First-principles data

Calculations on ZnEt2 adsorbed on hydroxylated bixbyite Y2O3(111), with 3.1 bridging OH per nm² (undissociated, 0.52 molecules/nm²) with r2SCAN+rVV10 yield a shortest bond from adsorbate C to surface Y of 2.93 Å, a shortest bond from adsorbate Zn to surface O of 2.03 Å and a largest Δr(Zn–C) upon adsorption of 0.079 Å.